[hybrid DFT (HSE06)] cubic double perovskite NbAlSr2O6, uniaxial [111] strain of +1.2% (remark: doubtful: the result may have an error that comes from the set-up or the analysis): effective mass of electrons = 0.88 m₀
[DFT (PBEsol)] RbAlBiH (P3m1): effective mass of electrons = 0.05 m₀
[DFT-LDA] orthorhombic C6H4IN3 (Fdd2, #43) (remark: doubtful): effective mass of electrons = 1.35 m₀
[DFT (r2SCAN)] CdAl4Sb4Se (R3m), -2.4% uniaxial strain along [11-20]: effective mass of electrons = 0.15 m₀
[vdW-DF] cubic SF6 (Im-3m, #229), under 6 GPa: effective mass of electrons = 0.89 m₀
[DFT (r2SCAN)] trigonal Zn3MgSe3Te (P3m1, #156): effective mass of electrons = 0.15 m₀
[GLLB-SC] C9H10N2 (P21): effective mass of electrons = 1.63 m₀
[hybrid DFT (HSE06)] hexagonal NiSrO3 (P6_3/mmc, #194), uniaxial [1-100] strain of -3% (remark: doubtful): effective mass of electrons = 1.23 m₀
[DFT (PBEsol)] hexagonal LiNaB2C2 (P-6m2, #187), +3% strain along [0001], no Poisson relaxation: effective mass of electrons = 1.00 m₀
[rVV10] triclinic C10H6Te2 (P-1, #2), (001)-plane biaxial strain: -1.2%: effective mass of electrons = 1.51 m₀
[DFT (r2SCAN)] tetragonal TaYO4 (P-4m2, #115), under 10 GPa (remark: doubtful): effective mass of electrons = 0.90 m₀
[mBEEF] triclinic C46H54Si2 (P-1, #2), under 2 GPa: effective mass of electrons = 3.05 m₀
[GLLB-SC] hexagonal MgS (P6_3mc, #186): effective mass of electrons = 0.31 m₀
[DFT (PBEsol)] Hg6TeS3Se2, sheet (remark: doubtful: the gap is so narrow that the bands may be inverted): effective mass of electrons = 0.21 m₀
[DFT-LDA] trigonal SnP2O6F2 (P-3, #147): effective mass of electrons = 0.97 m₀
[DFT (PBEsol)] tetragonal HfCs2Br5I (I4mm, #107), (110) in-plane biaxial strain of +2%, no out-of-plane cell relaxation (remark: doubtful): effective mass of electrons = 1.41 m₀
[DFT (r2SCAN)] monoclinic MoCa3O6 (C2/m, #12): effective mass of electrons = 1.24 m₀
[hybrid DFT (HSE06)] tetragonal AlInCaSe4 (I-4, #82), (100)-plane biaxial strain: -2%: effective mass of electrons = 0.29 m₀
[DFT (r2SCAN)] tetragonal CuPS3 (P4_2/mnm, #136), under 2 GPa: effective mass of electrons = 2.03 m₀
[DFT (r2SCAN)] monoclinic ZrNaPO5 (C2/c, #15), (001) in-plane biaxial strain of +3.6%, no out-of-plane cell relaxation (remark: doubtful): effective mass of electrons = 1.64 m₀
[DFT (r2SCAN)] FrRb2VTe4 (I-42m): effective mass of electrons = 1.05 m₀
[DFT (r2SCAN)] Bi2WO6 (Aea2), -4.5% biaxial strain in the (001) plane (remark: doubtful): effective mass of electrons = 1.23 m₀
[TASK] rhombohedral C4F6 (R-3m, #166) (remark: doubtful): effective mass of electrons = 8.57 m₀
[HSE06+D3(BJ)] C4H4TlI3N2 (P-1), +1.5% uniaxial strain along [010], other dimensions held (remark: doubtful): effective mass of electrons = 1.93 m₀